DFT results

Formula	Space group	System	measured	Theory	Formation energy from the elements [eV atom⁻¹]
BaK4As2	Pnma, #62	-	-	r2SCAN+rVV10	-0.69
Sn2Fe6LiGe4	P6/mmm, #191	-	-	DFT-r2SCAN	-0.04
SnNi3SbS2	R-3m, #166	spin-paired calculation	-	r2SCAN+rVV10	-0.36
BiTlF4	R-3m, #166	-	-	DFT-r2SCAN	-2.35
CuLuPbSe3	Cmcm, #63	-	-	r2SCAN+rVV10	-1.15
CuAgCaF6	R-3, #148	-	-	DFT-r2SCAN	-2.39
Os2NbTi	Fm-3m, #225	-	-	DFT-PBE	-0.41
Lu2Ni3Si	P63/mmc	-	-	DFT-PBE	-0.66
B2O3	C2	-	B2O3 (amorphous): formation enthalpy -1254.5 kJ/mol (298 K)	DFT-PBE	-2.38
NiSrO3	C2/m, #12	-	-	r2SCAN+U	-1.86
Zr5Y2O13	P1, #1	-	-	DFT-PBE	-3.47
Bi3Sn5Na4	R3m, #160	-	-	DFT-r2SCAN	-0.22
hexagonal YbCu5	P6/mmm	-	-	DFT-r2SCAN	-0.17
CaFe2O2Se2	P21/c	-	-	DFT-r2SCAN	-1.52
Na3GdCl6	R-3	-	-	DFT-r2SCAN	-2.29
rhombohedral BiBa2SbO6	-	spin-paired calculation	-	r2SCAN+rVV10	-2.32